SiH2(NEt2)2 adsorbed on fluorinated monoclinic HfO2(-111), with 18.3 F per nm², 0.57 intact molecules per nm² | rev-vdW-DF2//r²SCAN+rVV10 (remark: not checked against measurements; the surface is metastable, as it has a lower form; a bond of the surface opens) | adsorption energy, defined as E(adsorbate/surface) − E(surface) − E(free adsorbate): -1.17 eV
Mo in place of one W atom 4.4 Å below the W(110) surface | RPBE on rescaled rev-vdW-DF2 geometries (remark: the same calculation in rev-vdW-DF2 missed its lab check on pure metals) | Mo_W defect formation energy with chemical potentials from solid Mo and solid W: -0.03 eV
gaseous WOCl4(OH2), name: aquatetrachlorooxotungsten | binary-encounter-Bethe (BEB) theory on Hartree-Fock orbitals with an ωB97M-V threshold (remark: not checked against measurements; Hartree-Fock's electronic state may differ from DFT's) | total electron-impact ionization cross section Q_ion(100 eV): 18.3 Å² | total electron-impact ionization cross section Q_ion(200 eV): 14.7 Å² | total electron-impact ionization cross section Q_ion(500 eV): 8.76 Å² | total electron-impact ionization cross section Q_ion(1000 eV): 5.34 Å²
2H-MoSe2 [P63/mmc], Ni_i, chemical potentials referenced to the elemental phases | rev-vdW-DF2 with HSE06 band edges (remark: a lower state may be missing; not checked against measurements) | midgap formation energy: 0.88 eV | equilibrium charge state for a mid-gap Fermi level: 0.00 e
(101) surface of anatase TiO2, initially clean, following adsorption of 7.8 HBr nm⁻², reaction HBr(g) → HBr(surface, split or whole), cell area 1.16 nm² | r²SCAN+rVV10 (remark: not checked against measurements; a rebuilt layer, which a real surface needn't reach) | mean reaction energy between zero coverage and this coverage: -0.99 eV | mean reaction energy between 5.2 nm⁻² and this coverage: -0.29 eV
loss of one H atom from adsorbed CH3CH2CH2CH2 to the Co(0001) surface, leaving CH3CH2CH2CH* and H* | harmonic transition-state theory on rev-vdW-DF2 (remark: this method missed its lab check on barriers) | log₁₀ of the forward rate constant kf (s⁻¹) at 200 °C: 8.7 | log₁₀ of the forward rate constant kf (s⁻¹) at 300 °C: 9.5 | log₁₀ of the forward rate constant kf (s⁻¹) at 400 °C: 10.1 | log10 of the reverse rate coefficient in s⁻¹ per surface site at 300 °C, for unit coverages of the reacting species: 7.7
interstitial O in amorphous In-Ga oxide (In:Ga = 2:1), at a site where it rests at charge 0 as a peroxide ion, with O bonded to In at 2.14 Å, In at 2.15 Å, and O bonded to In at 2.27 Å, In at 2.28 Å, In at 2.63 Å | DD-PBE0 (remark: a learned potential made the glass; not checked against measurements, and a related check on crystals missed; one site in one model; includes a lasting rearrangement of the glass) | (0/2−) level's depth below the conduction band minimum: 0.84 eV | (0/2−) level relative to the valence band maximum: 2.20 eV
Al(C2H5)3 adsorbed on the Cl-precovered (6.4 nm⁻²), Al/Ni-terminated NiAl(110) surface, A = 0.94 nm² | optB88-vdW//rev-vdW-DF2 (remark: the same calculation in rev-vdW-DF2 missed its lab check on clean surfaces; the layer rearranges into a higher form than its reference, and a lower one may exist; it may split as it lands; the search may have missed a lower arrangement of the layer; it binds differently on the clean surface) | change in adsorbate binding energy from the clean surface (positive = weakened, negative = strengthened): 0.29 eV
CrB-type VB [Cmcm], r2SCAN structure, axes c < a < b | LAK + Boltzmann transport with a constant mean free path (remark: the same calculation in r2SCAN missed its lab check) | 295 K Hall concentration (unsigned, from the mean Hall coefficient): 0.996 ×10²² cm⁻³ | μH(295 K) per nm of mean free path: 4.60 cm2/V·s
Ru(C2H5)* + O* -> Ru(CH3CH)* + OH* on Ru (10-11) | optB88-vdW//rev-vdW-DF2 (remark: this method puts whole depositions too far uphill) | ΔE_rxn (species adsorbed separately): 0.57 eV
wurtzite GaN with Sc on 8.33% of the cation sites, stress-free, one quasi-random Ga44Sc4N48 cell | r²SCAN+rVV10 | mean Bader charge on Ga atoms: 1.66 e | mean Bader charge on Sc atoms: 1.90 e | mean Bader charge on N atoms: -1.68 e
the gas-phase dissociative electron attachment e⁻ + SiF3(StBu) → SiF3 + StBu⁻ | ωB97M-V//ωB97X-D3(BJ) (remark: not checked against measurements) | thermochemical threshold at 0 K: 2.10 eV
CSi [P63mc], Te_Si at a single Shockley stacking fault (1SSF) of type (3,1) on (0001), polytype 4H, Zhdanov numbers along the outward normal of the Si face, net charge 0 | r²SCAN (VASP) | relaxation volume at a bulk-like site far from the fault plane: 11.0 Å^3
GaInO4Zn [P2/m], Si_Ga-Vac_Zn associate, Ga and Zn ordered in rows, charge 0, spin 1/2, about C1 symmetry, nucleus: Si with 4 O at 1.62 to 1.68 Å, part of the defect, 5.26 Å from the atom with the most spin | PBEsol on HSE06 geometries (remark: this charge is never the stable one; the isotropic part lacks core polarization) | isotropic ²⁹Si hyperfine parameter A_iso: 0.12 MHz | silicon-29 dipolar hyperfine coupling constant (A∥ − A_iso)/2: -0.11 MHz
Al2Si2Y [P-3m1], crystal structure from r2SCAN | r²SCAN | Sharvin conductance per unit area through the (0001) plane: 0.146 ×10¹⁵ S/m² | Sharvin conductance per unit area through the (10-10) plane: 0.522 ×10¹⁵ S/m² | Sharvin conductance per unit area through the (11-20) plane: 0.528 ×10¹⁵ S/m² | Sharvin conductance per unit area through the (10-11) plane: 0.464 ×10¹⁵ S/m²
splitting of the silicon model compound Si(OH)3-SiH3 at the Si-Si bond by HF in water, 1 further explicit water, etchant at 1 mol/L, associative path | r²SCAN-D4/SMD//B3LYP-D4 (remark: this method missed its lab check; the change with temperature is unreliable) | log10 of the pseudo-first-order Eyring rate constant per bond in s⁻¹ at 80 °C and 1 mol/L etchant: -1.9
P42/nmc Hf0.5Zr0.5O2 containing 6.25 cation% Sn and non-compensating O vacancies on 3.12% of the O sublattice, cell and ions relaxed to zero stress, single Hf15Zr15Sn2O62 SQS cell | GGA-PBEsol (remark: the same calculation in r2SCAN+rVV10 missed its lab check) | total energy relative to the ferroelectric orthorhombic phase (Pca21): 26.4 meV per formula unit
gaseous tBuI⁻, doublet, in loosely held pieces, anion of: tert-butyl iodide | ωB97X-D3(BJ) | ZPE: 3.193 eV
a-Si3N4 with an areal density of 4.3 per nm² for NH2 and 4.3 per nm² for NH, reaction N-H* + HfCp(NMe2)3 → N-Hf(C5H5)(NMe2)2* + HNMe2 (HfCp(NMe2)3 = (cyclopentadienyl)tris(dimethylamido)hafnium) at a full inhibitor layer of butylamine (bound by BuNH2 → C4H11N*; 1.7 per nm²), at a gas pressure of 10 Pa, in a 1.16 nm² simulation cell | transition-state theory on r²SCAN+rVV10 (remark: not checked against measurements; an unconfirmed saddle; its edge-sharing tetrahedra may be unusually reactive; one patch of a glass that a learned potential made; the slab has a lower form; with estimated vibrations) | log10(A / s⁻¹) for the reaction from the adsorbed state at 250 °C: 10.4 | log10 of the rate constant from the adsorbed state in s⁻¹ at 250 °C: 0.4
gas-phase silylation reaction Rh(CH2CHCH2)(CO)2 + Si2H6 → Rh(SiH3)(CO)2 + SiH3CH2CHCH2 | PBE0-D3(BJ)//ωB97X-D3(BJ) (remark: not checked against measurements) | relative enthalpy ΔH of the singlet TS in step 2 of 2 at 298 K (separated reactants as zero): 15.7 kJ/mol
gas-phase dissociative ionization e⁻ + InMe2(SiH3) → InMe2⁺ + SiH3 + 2 e⁻ | r²SCAN-D4//ωB97X-D3(BJ) (remark: not checked against measurements) | thermochemical threshold at 0 K: 8.36 eV
HfCp(NMe2)3 adsorbed on Si(111), with one CH3 on each top Si atom, 0.87 intact molecules per nm² | RPBE-D3//r²SCAN+rVV10 (remark: not checked against measurements) | adsorption energy, defined as E(adsorbate/surface) − E(surface) − E(free adsorbate): -0.54 eV
gas-phase reaction Al(OEt)3 + H2O → Al(OH)(OEt)2 + EtOH | PBE0-D3(BJ) (remark: not checked against measurements; the saddle lies below the separated products; the reactants first form a complex; the barrier from the reactants' complex may be much higher) | one-step activation enthalpy at 298 K relative to the separated reactants: -71.2 kJ/mol | ΔS^‡ of the elementary step at 298 K and 1 bar, vs. separated reactants: -163 J/(mol K)
bare (111) face of iridium, reaction RuO4 → RuO3* + O*, at a gas pressure of 10 Pa, in a 1.02 nm² simulation cell | transition-state theory on optB88-vdW//r²SCAN+rVV10 (remark: r2SCAN+rVV10 missed its lab check on sticking probabilities; a higher saddle may lie on the way; a lower, reacted state exists; an upper limit; no saddle was found) | log10 of the reactive sticking coefficient at 250 °C: 0.0
Ti-site-substituted SrTiO3 in the perovskite structure (1 Zr per 4 f.u.), epitaxial (001) film, -1% in-plane biaxial strain, P1 symmetry, axes apc ≤ bpc | GGA-PBEsol (remark: not checked against measurements; for one orientation of the dopants; its symmetry isn't settled) | a-axis lattice constant: 3.908 Å | unit cell parameter b: 3.908 Å | lattice parameter c: 4.007 Å | formula-unit volume: 61.18 Å^3 | mean metal–anion–metal bridging angle between octahedra: 167.1 ° | largest absolute difference between a cell angle and 90°: 0.1 °
wurtzite AlN doped with Hf (6.25% of cation sites), charge-compensated by cation vacancies (2.08% of cation sites), cell and ions relaxed to zero stress, single Al44Hf3N48 SQS cell | HSE (remark: this method missed its lab check) | calculated VBM–CBM gap (counting any defect levels): 3.92 eV
baddeleyite (O2Zr), diffusion of O-site N via O vacancies, path: the lowest for long-range travel within one plane, charge +1 | HSE (remark: not checked against measurements) | diffusion energy barrier: 2.23 eV
single Mo adatom on Co(1 ML, pseudomorphic)/Cu(111) | transition-state theory on PBEsol (remark: not checked against measurements; the added element's arrangement is assumed) | site-to-site jump frequency per path along the easiest direction at 25 °C: 2.7e+06 s⁻¹ | site-to-site jump frequency per path along the easiest direction at 100 °C: 4.5e+07 s⁻¹ | site-to-site jump frequency per path along the easiest direction at 250 °C: 1.1e+09 s⁻¹ | site-to-site jump frequency per path along the easiest direction at 400 °C: 6.8e+09 s⁻¹
the gas-phase addition MoO2Cl2 + HI → MoO(OH)Cl2I | ωB97X-D3(BJ) | internuclear distance R(H-I) of the ruptured bond in the reaction product: 2.90 Å | residual H···I Mayer bond order in the product after cleavage of that bond: 0.00 | length of the new molybdenum–iodine bond in the reaction product: 2.69 Å | Mayer bond order (MBO) of the newly formed Mo–I bond in the product: 1.04 | length of the new hydrogen–oxygen bond in the reaction product: 0.97 Å | Mayer bond order (MBO) of the newly formed H–O bond in the product: 0.93
AlN [P63mc], wurtzite phase, sheared on the (0001) plane in the [1-100] direction under 8 GPa constant confining pressure, remaining stresses relaxed, stress and strain measured from the hydrostatically compressed state | r²SCAN | length of the most stretched Al–N bond at 17.5% shear strain: 1.912 Å | length of the most stretched Al–N bond at 21% shear strain: 1.922 Å | length of the most stretched Al–N bond at 24.5% shear strain: 1.929 Å | length of the most stretched Al–N bond at 28% shear strain: 1.933 Å | length of the most stretched Al–N bond at 31.5% shear strain: 1.932 Å
Au [Fm-3m], coherent (111) twin boundary, ε⊥ = +3% (tension positive), energies as enthalpies at the resulting constant normal stress | r²SCAN (remark: rough) | dilatation normal to the fault plane: 0.02 Å
zinc-blende GaAs [F-43m], Cl on As's site, charge +2, atom: Ga with 3 As at 2.41 Å and 1 Cl at 2.77 Å, 2.8 Å from the defect | r²SCAN ΔSCF (remark: such values missed their lab check, which had only other elements; one k-point can split like atoms by about 0.3 eV) | Ga 2p core-level binding energy shift from the defect-free crystal: 1.01 eV | Ga 2p BE shift due to initial-state effects, relative to the perfect lattice: 0.96 eV | core-hole screening component of the gallium 2p XPS chemical shift vs. the defect-free crystal: 0.05 eV